Within HSE06 on r²SCAN geometries, an O atom (bonded to 4 Zn; to 5 Zn without the defect; 3.06 Å from the defect) at interstitial H (charge -1; as a hydroxyl; nearest metals Zn at 2.5 Å, Zn at 2.6 Å, Zn at 2.7 Å, Zn at 2.8 Å and Zn at 2.9 Å) in amorphous Ga-Zn oxide (Ga:Zn = 1:5) (remark: such values missed their lab check; a learned potential made the glass; metals trap two of the electrons, and in HSE06 such forms are almost never as stable as charge +1; includes a lasting rearrangement of the glass) is found to have a ¹⁷O quadrupole coupling C_Q (eQV_zz/h) of -2.26 MHz.
Within HSE06 on r²SCAN geometries, an O atom (bonded to 3 Ga; 2.78 Å from the defect) at an O vacancy holding one H (charge +1; as H on metal; the missing O was bonded to 2 Ga and 1 Zn; nearest metals Ga at 2.0 Å, Ga at 2.0 Å, Zn at 2.6 Å, Ga at 3.1 Å and Ga at 3.3 Å) in amorphous gallium zinc oxide with an atomic Ga:Zn ratio of 5:1 (remark: such values missed their lab check; a learned potential made the glass) is found to have a ¹⁷O quadrupole coupling C_Q (eQV_zz/h) of 5.22 MHz.
An O atom (bonded to 2 Ga and 1 Zn; 3.06 Å from the defect) at interstitial H (charge -1; as H on metal; nearest metals Ga at 1.6 Å, Zn at 2.3 Å, Zn at 2.4 Å, Ga at 2.7 Å and Zn at 3.1 Å) in amorphous phase of In-Ga-Zn-O with 1:3:2 cation stoichiometry was studied in DFT-r2SCAN (remark: such values missed their lab check; a learned potential made the glass; usually not the lowest form at this charge; the sign means little, as η is near 1), where its ¹⁷O quadrupole coupling C_Q (eQV_zz/h) equals 4.43 MHz and its EFG asymmetry parameter η equals 0.96.
An O atom (bonded to 2 In and 1 Ga; 3.04 Å from the defect) at an O vacancy (charge +2; the missing O was bonded to 3 In and 1 Ga; nearest metals In at 2.2 Å, In at 2.3 Å, In at 2.5 Å, Ga at 2.6 Å and Ga at 3.1 Å) in amorphous phase of In-Ga-Zn-O with 2:1:3 cation stoichiometry was studied in HSE06 on r²SCAN geometries (remark: such values missed their lab check; a learned potential made the glass), where its ¹⁷O quadrupole coupling C_Q (eQV_zz/h) equals 5.23 MHz.
Within DFT-r2SCAN, an O atom (bonded to 2 In and 1 Ga at 1.83 to 2.13 Å) in amorphous phase of In-Ga-Zn-O with 3:2:1 cation stoichiometry (pristine, quenched model 7) (remark: such values missed their lab check; a learned potential made the glass) is found to have a ¹⁷O quadrupole coupling C_Q (eQV_zz/h) of 5.20 MHz and an EFG asymmetry parameter η of 0.24.
Within HSE06 on r²SCAN geometries, an O atom (bonded to 2 Ga and 1 Zn at 1.85 to 2.04 Å) in amorphous gallium zinc oxide with an atomic Ga:Zn ratio of 1:2 (pristine, quenched model 4) (remark: such values missed their lab check; a learned potential made the glass) is found to have a ¹⁷O quadrupole coupling C_Q (eQV_zz/h) of 5.12 MHz.
Within HSE06 on r²SCAN geometries, an O atom (bonded to 2 In and 2 Zn at 1.97 to 2.21 Å) in amorphous phase of In-Ga-Zn-O with 2:3:1 cation stoichiometry (pristine, quenched model 6) (remark: such values missed their lab check; a learned potential made the glass) is found to have a ¹⁷O quadrupole coupling C_Q (eQV_zz/h) of -2.32 MHz.
Within HSE06 on r²SCAN geometries, an O atom (bonded to 2 Ga and 1 Zn at 1.81 to 1.93 Å) in amorphous gallium zinc oxide with an atomic Ga:Zn ratio of 1:1 (pristine, quenched model 8) (remark: such values missed their lab check; a learned potential made the glass) is found to have a ¹⁷O quadrupole coupling C_Q (eQV_zz/h) of 6.02 MHz.